Calculated properties

Cu (111) bonded to V₂C (111) by r2SCAN+rVV10 => work of separation 3.16 J/m^2, adhesion work (no more than twice the surface energy of the metal) 3.16 J/m^2, equilibrium wetting angle θeq 45.0 degrees, separation between the metal and substrate slabs 1.47 Å
Ag (111) contact on Bi₁₂GeO₂₀ (100), lattice match 3 by r2SCAN+rVV10 with HSE06 band edges (remark: this method failed a lab check: a barrier's change between two metals on one substrate) => electron Schottky barrier 0.769 eV, hole Schottky barrier 2.60 eV
InP (110) with an AgCuS (010) overlayer by r2SCAN+rVV10 => work of separation 0.794 J/m^2, minimum atom–atom distance between film and substrate 2.15 Å, interfacial dipole energy 0.775 eV
CaO (100)/Cu₃TaS₄ (100) stack by r2SCAN+rVV10 with HSE06 band edges => CBO (film relative to the substrate) 1.94 eV
WC (101̄0) contact on Ba₃In₂O₆ (001) by r2SCAN+rVV10 with HSE06 band edges (remark: this method failed a lab check: a barrier's change between two metals on one substrate) => electron Schottky barrier 0.179 eV, hole Schottky barrier 1.94 eV
rhombohedral Ga₂O₃ (101̄1)/ScNbO₄ (010) stack, lattice match 2 by r2SCAN+rVV10 with HSE06 band edges => VBO (film relative to the substrate) -0.293 eV, CBO (film relative to the substrate) -0.794 eV
Ga₂Se₃ (010) with an Ag (100) overlayer by r2SCAN+rVV10 => minimum atom–atom distance between film and substrate 2.53 Å, interfacial dipole energy -0.519 eV
BaAl₂O₄ (0001) with a Pd (111) overlayer by r2SCAN+rVV10 => minimum atom–atom distance between film and substrate 2.12 Å, interfacial dipole energy 0.861 eV
monolayer phosphorene stacked on monolayer ZrNI by r2SCAN+rVV10 => interface binding energy 16.9 meV Å⁻², separation between the two sheets 3.66 Å, interface dipole potential step 0.117 eV
Fm-3m Ag(111) on P-3m1 Sb2Te(0001) by r2SCAN+rVV10 => work of separation 1.00 J/m^2, minimum atom–atom distance between film and substrate 2.70 Å, junction contact potential 0.176 eV
GaN/a-Al₀.₇B₀.₃O₀.₆N₀.₆ interface by r2SCAN with hybrid band edges (remark: a learned potential made the glass) => valence band offset (barrier for holes from the semiconductor into the insulator) -0.180 eV
HfS₂ (0001)/SrS₂ (001) stack by r2SCAN+rVV10 with HSE06 band edges => VBO (film relative to the substrate) -0.206 eV, CBO (film relative to the substrate) -0.736 eV